Simulation summary

GGA-PBE run on Na3Cl2I (No. 164) finished: lattice parameter along the a axis = 4.226 angstrom, c-axis length = 10.35 angstrom
RPBE run on ordered In0.5Ga0.5N (No. 156), (11-20) surface plane, film thickness 6.7 Å finished: E_vac − E_CBM = 4.11 eV
rSCAN run on In4Ga2AsP5 (No. 8) (remark: doubtful: it includes the strain energy of another functional's geometry) finished: ΔH_mix relative to In2GaP3 (Imm2) and In2GaAs3 (Imm2) = -0.703 meV per atom
MACE-MPA-0 (machine-learned potential) run on ordered Si0.5Ge2.5N4 (No. 166) finished: G_H = 160.3 GPa, Young's modulus E in the Hill approximation = 381.8 GPa, highest zone-center phonon frequency of the computed cell = 804.0 cm⁻¹, ΔH_mix relative to Si3N4 (Fd-3m) and Ge3N4 (Fd-3m) = -0.426 meV per atom, VRH Poisson's ratio = 0.191, empirical-model Hv = 24.20 GPa